First-principles data

Calculations on In substituting for Sn in rutile stannic oxide in P4₂/mnm, #136 (charge +1, spin 1, about C2v symmetry, nucleus: Sn with 6 O at 2.05 to 2.08 Å, 4.79 Å from the atom with the most spin, mean of 4 alike) with PBEsol on HSE06 geometries (remark: not a gapped ground state in this method; the isotropic part lacks core polarization) yield an a_iso(¹¹⁹Sn) of 16.8 MHz and a ¹¹⁹Sn dipolar hyperfine coupling T (A∥ = a_iso + 2T) of -0.14 MHz.